Calculated properties

* an adlayer of SiF on Si-terminated C54-TiSi2(111), 1.36 nm² cell: r²SCAN+rVV10//rev-vdW-DF2 (remark: not checked against measurements) Ē_f per adsorbate (θ = 0.7 nm⁻², zero of energy: HF(g), SiH<sub>4</sub>(g), H<sub>2</sub>(g)) -1.14 eV, Ē_f per adsorbate (θ = 8.8 nm⁻², zero of energy: HF(g), SiH<sub>4</sub>(g), H<sub>2</sub>(g)) -1.54 eV